First-principles data

compound & case & theory & remark & result \\
\hline
electron-induced dipolar dissociation of gaseous AsCl$_2$(NCO) into Cl⁻ and AsCl(NCO)⁺ & - & PBE0-D3(BJ)//ωB97X-D3(BJ) & not checked against measurements & thermodynamic energy threshold E$_{thr}$ at 0 K 8.03 eV \\
chlorinated monoclinic HfO2(-111), with 2.3 terminal Cl and 6.9 bridging Cl per nm² & recoil ejection of Cl from the surface, 5.187 eV primary knock-on atom Cl in the topmost position, 1 Cl–Hf bond to the slab, directed along the normal toward vacuum, 1.31 nm² cell, 0 K, one simulation & r2SCAN molecular dynamics & the fragment may still share charge with the slab where its flight was stopped & potential energy change at 9.99 fs 0.75 eV; potential energy change at 21.66 fs 1.83 eV; potential energy change at 35.19 fs 2.66 eV; potential energy change at 48.19 fs 3.19 eV; potential energy change at 65.8 fs 3.59 eV \\